| Crystal | Case | Method | Bond-forming Si···Cl distance [Å] | MBO of the forming Si–Cl bond |
|---|---|---|---|---|
| transition state of the gas-phase ligand exchange SnCl2 + Si(CH3)3(N(CH3)2) → Sn(N(CH3)2)Cl + SiCl(CH3)3 | singlet path | ωB97X-D3(BJ) | 2.25 | 0.71 |